formula	space group	case	functional	remark	surface energy [J/m2]
Be<sub>3</sub>HgS<sub>2</sub>Se<sub>2</sub>(11-20) slab	R3m, rhombohedral	5.5 Å film	DFT-PBE	doubtful: it includes the strain energy of another functional's geometry	0.28
beta-LiPb(110) slab	Pm-3m, cubic	14.9 Å film	MACE-MPA-0 (machine-learned potential)	-	0.40